Calculated properties

With r²SCAN, we obtain for V$_{4}$Si$_{4}$As$_{3}$Te in P4mm, tetragonal a calculated electronic band gap of 0.00 eV.